Calculated properties

Task: estimate the GGA-PBE result for Ba₄Hf₃ZrO₁₀S₂ (P4mm) (+2% biaxial strain in (001), no Poisson relaxation) (remark: doubtful).
Answer: energy relative to the unstrained cell 13.42 meV/atom